When the point defect Hf_Nb in B-Nb2O5 in C2/c, #15 is calculated with DD-RSH-CAM (remark: spin-orbit coupling matters here, and is left out; less sure for a partly filled d or f shell; this method missed its lab check), the E(0/-1) - E_VBM is 1.74 eV and the E_CBM - E(0/-1) is 3.23 eV. We ran G0W0 from r2SCAN + r2SCAN relaxation energies on the point defect Ce_Si in alpha-Si3N4 in P31c, #159 (6c Wyckoff site, 4 N neighbors, mean distance 1.74 Å) (remark: less sure for a partly filled d or f shell; the host's gap may be too narrow; not converged with the cell's size; not checked against measurements) and found that its E(+1/0) - E_VBM is 0.24 eV. When the point defect Rh_Zr in monoclinic ZrO2 in P2_1/c, #14 (total magnetic moment 3 μB for q = +2 and 2 μB for q = +1) is calculated with DD-r2SCAN (remark: the same atoms are lower as another defect; the host itself traps this carrier about as well), the E(+2/+1) - E_VBM is 0.84 eV and the E_CBM - E(+2/+1) is 5.17 eV. We ran rev-vdW-DF2 on substitutional defect Zn_W in an unsupported 2H-WSe2 sheet one monolayer thick (remark: such values missed their lab check) and found that its E(-1/-2) - E_VBM is 1.81 eV, its E_CBM - E(-1/-2) is -0.22 eV and its charge-state transition energy E(-1/-2) on the absolute vacuum scale is -3.50 eV. When the point defect Cd_Hf in baddeleyite-type HfO2 is calculated with r2SCAN with HSE06 band edges + a polaron self-interaction correction (remark: a charge may not be stable; the host's gap may be too narrow; the carriers probably lie mostly on the host's atoms), the E(-1/-2) - E_VBM is 1.30 eV and the E_CBM - E(-1/-2) is 4.38 eV. When the point defect P_i in 3C-SiC is calculated with G0W0 from r2SCAN + r2SCAN relaxation energies (remark: a lower state may be missing; not converged with the cell's size; not checked against measurements), the E(+2/+1) - E_VBM is 1.28 eV and the E(+1/0) - E_VBM is 1.97 eV. We ran r2SCAN with HSE06 band edges on the point defect B_O in sinoite (Si2ON2) (remark: an unsure finite-size correction; the host's gap may be too narrow) and found that its E(+3/+1) - E_VBM is 0.99 eV and its E_CBM - E(+3/+1) is 5.62 eV. In experiments on BN (cubic (zincblende), F-43m), the defect level above the valence band is 0.23 eV (single crystal, for Be, acceptor, activation energy from electrical properties). In experiments on BN (cubic, F-43m), the defect level above the valence band is 0.23 eV (for Be, acceptor, activation energy). We ran HSE06 on the point defect Be_B in h-BN (remark: the host's gap may be too narrow; not checked against measurements) and found that its E(0/-1) - E_VBM is 0.82 eV and its E_CBM - E(0/-1) is 4.70 eV. We ran HSE06 on the point defect C_i in HfZrO4 in P2_1, #4 (ordered alloy) (remark: a lower state may be missing; the host's gap may be too narrow; this method missed its lab check) and found that its E(+4/+2) - E_VBM is 2.75 eV, its E_CBM - E(+4/+2) is 2.99 eV, its E(-1/-2) - E_VBM is 3.83 eV and its E_CBM - E(-1/-2) is 1.91 eV. We ran rev-vdW-DF2 on C on S's site in free-standing monolayer MoSSe (Janus 2H) (remark: such values missed their lab check) and found that its E(+1/0) - E_VBM is -0.29 eV, its E_CBM - E(+1/0) is 1.91 eV, its charge-state transition energy E(+1/0) on the absolute vacuum scale is -6.15 eV, its E(0/-1) - E_VBM is 1.27 eV, its E_CBM - E(0/-1) is 0.34 eV and its charge-state transition energy E(0/-1) on the absolute vacuum scale is -4.59 eV. We ran rev-vdW-DF2 on substitutional defect Co_Se in an unsupported 2H-MoSe2 sheet one monolayer thick (remark: its spin or shape changed in this method; such values missed their lab check) and found that its E(0/-1) - E_VBM is 1.36 eV, its E_CBM - E(0/-1) is 0.13 eV and its charge-state transition energy E(0/-1) on the absolute vacuum scale is -4.17 eV. We ran DD-r2SCAN on the point defect N_i in InGaZnO4 in P2/m, #10 (ordered cations, spin moment of 1 μB in the +2 charge state and 2 μB in the +1 charge state, with the +2 state in a metastable geometry) (remark: one charge is never the lowest (negative U)) and found that its E(+2/+1) - E_VBM is 1.09 eV and its E_CBM - E(+2/+1) is 3.00 eV. We ran HISS on Li on Ga's site in wurtzite GaN in P63mc (net spin 3 μB at charge +1 and 2 μB at charge 0) (remark: the same atoms are lower as another defect; the spin is unsure; this method missed its lab check) and found that its E(+1/0) - E_VBM is 0.41 eV and its E_CBM - E(+1/0) is 3.64 eV. We ran DD-RSH-CAM on interstitial F in MgAl2O4 spinel in Fd-3m (remark: a lower state may be missing; the host's gap may be too wide; the guest may have taken a host atom's site; this method missed its lab check) and found that its E(+1/-1) - E_VBM is 4.18 eV and its E_CBM - E(+1/-1) is 5.05 eV. We ran r2SCAN+rVV10 + spin-orbit coupling on F atom adsorbed on the surface of a freestanding 1T-ZrS2 monolayer (remark: the same atoms are lower as another defect; such values missed their lab check) and found that its E(+1/-1) - E_VBM is 0.04 eV, its E_CBM - E(+1/-1) is 1.46 eV and its charge-state transition energy E(+1/-1) on the absolute vacuum scale is -6.72 eV. When interstitial As in alpha-Ga2O3 in R-3c is calculated with r2SCAN with HSE06 band edges (remark: a lower state may be missing; the guest may have taken a host atom's site; an unsure finite-size correction; the host's gap may be too narrow), the E(+5/+3) - E_VBM is 2.15 eV and the E_CBM - E(+5/+3) is 2.49 eV.